When Ga$_{3}$B$_{4}$As$_{7}$ (R3m, #160) is calculated with PET-OMat-S (machine-learned potential), the volume per atom is 17.9 Å³ per atom.